Computed values

L12 HfRh3, DFT-r2SCAN optimised crystal structure | PBEsol + Boltzmann transport with a constant mean free path (remark: not checked against measurements) | transverse orbital magnetoresistance Δρ/ρ (averaged over three axes, with field times mean free path at 100 T nm) 0.53 % | transverse orbital magnetoresistance Δρ/ρ (averaged over three axes, with field times mean free path at 1000 T nm) 20 % | longitudinal orbital magnetoresistance Δρ/ρ (averaged over three axes, with field times mean free path at 100 T nm) 0.20 % | longitudinal orbital magnetoresistance Δρ/ρ (averaged over three axes, with field times mean free path at 1000 T nm) 4.0 %
SiC (F-43m), B on Si's site at the coherent twin boundary on (111), a rotation twin, charge -1 | HSE06 on r²SCAN geometries (remark: not checked against measurements) | segregation energy (on the site nearest the fault plane, negative if bound, from the side of the polar fault on which the guest's energy is lower) 0.018 eV | segregation energy (on the lowest site near the fault, negative if bound, from the side of the polar fault on which the guest's energy is lower) 0.000 eV
gas-phase ion-pair formation e⁻ + iPr-fmd → (CH3)2CHNCHNC(CH3)2⁺ + H⁻ + e⁻, parent molecule: the neutral radical of the N,N'-diisopropylformamidinato ligand | B2GP-PLYP-D3(BJ)//ωB97X-D3(BJ) (remark: not checked against measurements) | thermochemical threshold energy at 0 K 8.92 eV
amorphous InGaZnO4 cooled from the melt at 3 K/ps, Ga atom (bonded to 4 O; to 5 O without the defect; 3.31 Å from the defect) at an O vacancy holding one H (charge +1; as H on metal; the missing O was bonded to 1 In, 1 Ga and 2 Zn; nearest metals Zn at 1.7 Å, Zn at 1.8 Å, Ga at 2.1 Å, In at 3.0 Å and Zn at 3.2 Å) | DFT-r2SCAN (remark: not checked against measurements; a learned potential made the glass; includes a lasting rearrangement of the glass; without the cell's charged background, about 0.2 eV higher per unit of positive charge; with the core hole its sign may differ) | initial-state Ga 1s binding-energy shift (relative to its element's mean in the defect-free film) -0.18 eV | initial-state Ga 1s binding-energy shift (relative to the same atom without the defect) -0.21 eV
silicon (001)-2x1 passivated with chlorine except at the sites involved, reaction Si3H8(g) → Si2H5* + SiH3* (dissociative adsorption) at the two atoms of one dimer (bare Si and bare Si), cell area 2.36 nm² | r²SCAN+rVV10 (remark: not checked against measurements) | adsorption energy before reaction (negative if bound) -0.75 eV | reaction energy (from the separated reactants to the product) -2.76 eV
the reaction Ru(C2H5)Cp(CO)2* → Ru(C2H5)Cp(CO)* + CO* on Ru(0001) precovered with 3.8 NH per nm², 1.59 nm² cell | rev-vdW-DF2 (remark: this method missed its lab check on clean surfaces' barriers) | activation barrier from the adsorbed reactant 0.35 eV | energy of the transition state relative to the gas-phase reactant -1.99 eV | energy of the transition state less that on the clean surface, both relative to the gas 0.69 eV
isolated neutral Cl–Bi atom pair, lowest electronic state found, positive when Bi carries the partial positive charge | scalar-relativistic r²SCAN | dipole moment (1.3 Å apart) -2.15 D | dipole moment (1.4 Å apart) -2.25 D | dipole moment (1.5 Å apart) -2.11 D | dipole moment (1.6 Å apart) -1.79 D | dipole moment (1.8 Å apart) -0.84 D | dipole moment (2 Å apart) 0.30 D
gas-phase dissociation SiH3(OPh) → SiH3 + OPh | CCSD(T)//ωB97X-D3(BJ) (remark: not checked against measurements) | bond dissociation energy at 0 K 3.99 eV
an isolated pair of neutral Kr and Cs atoms, lowest electronic state found, relative to the separate atoms | scalar-relativistic r²SCAN (remark: not checked against measurements) | interaction energy (0.7 Å apart) 987.9 eV | interaction energy (0.8 Å apart) 604.6 eV | interaction energy (0.9 Å apart) 388.7 eV | interaction energy (1 Å apart) 262.4 eV | interaction energy (1.1 Å apart) 183.2 eV | interaction energy (1.2 Å apart) 129.9 eV
monoclinic P21/c ZrO2 with 6.25% cation-site Y doping and 1.56% of O sites vacant for charge compensation, epitaxially strained to the (111) plane of the polar phase at +2% biaxial strain, in its own lowest-energy orientation, single Zr30Y2O63 SQS | r²SCAN+rVV10 (remark: not checked against measurements) | shortest edge of the pseudocubic cell 5.006 Å | middle edge of the pseudocubic cell 5.153 Å | longest edge of the pseudocubic cell 5.346 Å
a-In-Ga-O (In:Ga = 3:1) containing an H_i defect, -1 charge, hydroxyl H on an O linked to In at 2.14, 2.24 Å, next O at 1.82 Å from H | DFT-r2SCAN (remark: a learned potential made the glass; this method's wavenumbers just missed their lab check) | harmonic O-H stretch wavenumber 3367 cm-1 | O-H bond length 0.982 Å | Bader charge of H 0.59 e
gas-phase reaction [Al(OEt)3]2 → 2 Al(OEt)3 | r²SCAN-D4//PBE0-D3(BJ) (remark: not checked against measurements) | dissociation enthalpy at 298 K 281.2 kJ/mol
adsorbate-free Co (0001) facet, C atom (in CH3Al; bonded to 3 H and Al) of reacted AlMe3 (split into CH3Al (on Co) and 2 × CH3 (on Co)), surface coverage 1.19 nm⁻² | PBEsol ΔSCF on r²SCAN+rVV10 geometries (remark: not checked against measurements; other products may be lower; the hole is probably overscreened in this small cell) | core-level C 1s binding-energy shift (relative to C bonded to 3 H and Al in gaseous AlMe3, after adding the adsorbate-free surface's work function) -0.59 eV
isolated neutral I–Ta atom pair, lowest electronic state found, unrestricted calculation | scalar-relativistic MP2 (remark: unlike r2SCAN's) | net number of unpaired spins (1.5 Å apart) 2 | net number of unpaired spins (1.6 Å apart) 2 | net number of unpaired spins (1.8 Å apart) 2 | net number of unpaired spins (2.2 Å apart) 2
reaction 3 Mo(N(CH3)2)4(g) + SiH3CH3(g) → Mo3Si(s) + 12 CH3NCH2(g) + 7 H2(g) + CH4(g) | RPBE//rev-vdW-DF2 (remark: this method missed its lab check, putting depositions too far uphill) | electronic reaction energy 5.46 eV | reaction free energy with each gas at 1 bar (200 °C) -7.49 eV | reaction free energy with each gas at 1 bar (300 °C) -9.77 eV | reaction free energy with each gas at 1 bar (400 °C) -12.06 eV
hydrogen interstitial defect in amorphous In-Ga-Zn oxide of metal composition In:Ga:Zn = 4:2:3, +1 charge, hydroxyl H on an O linked to In at 2.08, 2.20 Å, next O at 1.96 Å from H | DFT-r2SCAN (remark: a learned potential made the glass; this method's wavenumbers just missed their lab check) | harmonic O-H stretch wavenumber 3588 cm-1 | O-H bond length 0.971 Å | Bader charge of H 0.57 e
Zr5CuSb3 (P63/mcm), r2SCAN structure | r²SCAN + Boltzmann transport with a constant mean free path (remark: this method missed its lab check; so anisotropic that a polycrystal's value can lie far from the mean) | ordinary weak-field Hall coefficient at 295 K (negative if electron-like) (field along a) 3.73 ×10⁻¹⁰ m³/C | ordinary weak-field Hall coefficient at 295 K (negative if electron-like) (field along c) -21.3 ×10⁻¹⁰ m³/C | ordinary weak-field Hall coefficient at 295 K (negative if electron-like) (averaged over directions) -4.61 ×10⁻¹⁰ m³/C
Σ7 (321)[-111] symmetric tilt grain boundary in bcc Mo | DFT-r2SCAN (remark: not checked against measurements) | work of separation 4.53 J/m²
non-crystalline Al2O3 with 7.2 surface OH groups per square nanometer, reaction C3H9Si* + H2O → C3H10OSi + H* at a full inhibitor layer of (dimethylamino)trimethylsilane (bound by SiMe3(NMe2) + H* → SiC3H9* + C2H7N; 2.7 per nm²), surface cell area 1.11 nm² | optB88-vdW//r²SCAN+rVV10 (remark: r2SCAN+rVV10 missed its lab check on layers' densities and losses; one patch of a glass that a learned potential made; the slab has a lower form) | reaction energy (from the separated reactants to the adsorbed products) 0.15 eV | reaction energy (from the separated reactants to the separated products) 0.61 eV | desorption energy of the gaseous product 0.46 eV
ZnEt2 adsorbed on Ge(100)-(2×1), with one H on each dimer atom, coverage 0.78 per nm², intact | r²SCAN+rVV10 (remark: at best metastable, as a reacted form is lower in r2SCAN+rVV10) | net Bader charge on the adsorbate -0.04 e | vacuum level shift on adsorption 0.03 eV
organosilicate glass (SiCOH) with CH3/Si = 2/3 (Si27C18O45H54 model), one HF molecule | transition-state theory on r²SCAN on r²SCAN+rVV10 geometries (remark: not checked against measurements; the glass is a bond-switching model; may hold only below about 10^3 Pa; uncertain by an order of magnitude or more; a real film may be far more permeable; in some cells what the saddle joins is unconfirmed, or a lower path may be missing, or the top is approximate, as no saddle converged, or the gas only turns or shifts at the saddle, or one of the path's saddles is unconfirmed, so the barrier may be too low) | log10 of the permeability in mol/(m s Pa) (dilute gas, 25 °C, median over 5 cells) -12.0
N on O's site in amorphous In-Ga-Zn oxide (In:Ga:Zn = 2:1:2), at an O site originally bonded to Zn at 2.01 Å, In at 2.08 Å, In at 2.19 Å, In at 2.24 Å, Fermi level at the conduction band minimum, against ½N2 and ½O2 | HSE06 (relaxed in HSE06) (remark: a learned potential made the glass; not checked against measurements, and a related check on crystals missed; one site in one model) | formation energy (charge +1) 5.08 eV | formation energy (charge 0) 4.80 eV | formation energy (charge -1) 3.71 eV
the gas-phase dissociation P(tBu)⁻ → P⁻ + tBu | ωB97M-V//ωB97X-D3(BJ) (remark: not checked against measurements) | dissociation energy at 0 K 2.52 eV
neutral complex [WO2(C2H5O2)(OH)(H2O)] in water, distorted octahedral, singlet, ligand bound by 1 alcohol O and 1 alcohol OH, protonated at coordinated alcohol O; ligand, in any protonation state: ethylene glycol | B3LYP-D4/C-PCM with no outer waters | highest harmonic wavenumber 3825 cm-1
gas-phase reaction SiCl4 + HF → SiFCl3 + HCl | transition-state theory on ωB97M(2)//PBE0-D3(BJ) (remark: not checked against measurements; the barrier from the reactants' complex may be much higher) | log10 of the rate per molecule in s⁻¹ under 100 Pa of the co-reactant (200 °C) -10.7 | log10 of the rate per molecule in s⁻¹ under 100 Pa of the co-reactant (300 °C) -8.2 | log10 of the rate per molecule in s⁻¹ under 100 Pa of the co-reactant (400 °C) -6.5
the aqueous cleavage of the Si-N bond of Si(NH2)2(OH)-NHSiH3 (a cluster model of silicon nitride) by water (helped by F⁻), 3 further explicit waters, etchant at 1 mol/L, associative path | LC-ωPBE-D3(BJ)/SMD//B3LYP-D4 (remark: this method missed its lab check) | Gibbs energy of the fourth intermediate relative to the separated reactants (adduct, 25 °C) 21.6 kJ/mol | Gibbs energy of the fifth transition state relative to the separated reactants (Si-N breaks, 25 °C) 44.0 kJ/mol | Gibbs energy of the product complex relative to the separated reactants (25 °C) -6.0 kJ/mol
rutile SnO2 (No. 136), point defect B_Sn, defect charge -1, off-center B resembling an interstitial next to a vacancy, scattering by free carriers excluded, 1e20 defects per cm³ | PBEsol (partly with r²SCAN force constants) + T-matrix and Boltzmann transport (remark: the same calculation in r2SCAN missed its lab check on dopants that give free carriers; the defect's scattering is probably a little low) | mean phonon-defect scattering rate from the force-constant change alone (1.5 THz) 5.3 ns⁻¹ | mean phonon-defect scattering rate from the force-constant change alone (2 THz) 23 ns⁻¹ | mean phonon-defect scattering rate from the force-constant change alone (3 THz) 120 ns⁻¹ | mean phonon-defect scattering rate from the force-constant change alone (4 THz) 150 ns⁻¹ | mean phonon-defect scattering rate from the force-constant change alone (6 THz) 150 ns⁻¹ | mean phonon-defect scattering rate from the force-constant change alone (8 THz) 140 ns⁻¹
wurtzite MgO with 5 Be for Mg in 16 formula units, stress-free P1 structure, lowest-energy arrangement identified | r²SCAN+rVV10 (remark: not checked against measurements; the wurtzite cell's phonons weren't tested) | shortest lattice constant 3.178 Å | middle lattice constant 3.261 Å | longest lattice constant 4.353 Å | volume per formula unit 19.31 Å³ | largest displacement from an ideal site 0.41 Å
wurtzite AlN alloyed with Li and Ta at 4.17% and 4.17% of the cation sites, respectively, zero pressure, one Al44Li2Ta2N48 SQS, single-domain state | r²SCAN+rVV10 (remark: not checked against measurements) | piezoelectric constant e33 1.76 C/m² | piezoelectric constant e31 -0.61 C/m² | piezoelectric constant e15 -0.29 C/m² | piezoelectric constant e31,f of a clamped film -1.20 C/m²
SiBr2Cl(ads) on the mixed Mo–Si termination of tetragonal MoSi2(110) | rev-vdW-DF2 (remark: this method missed its lab check) | formation energy (against HCl(g), SiH4(g), HBr(g) and H2(g)) -4.46 eV
monoclinic HfO2(010) between W(110) electrodes, W atom (bonded to 1 O at 2.02 Å and 9 W at 2.59 to 3.29 Å; in the electrode's outer plane) in a stack | r²SCAN ΔSCF (remark: atoms' shifts narrowly missed their lab check; one small model of the interface) | core-level W 4f7/2 binding energy (from the Fermi level, calibrated to one measured line) 31.39 eV | core-level W 4f binding-energy shift (relative to the mean line inside the electrode) 0.36 eV
gas-phase dissociation MeNH2⁺ → CH3 + NH2⁺, parent molecule: methylamine | ωB97M-V//ωB97X-D3(BJ) (remark: not checked against measurements) | dissociation energy at 0 K 5.78 eV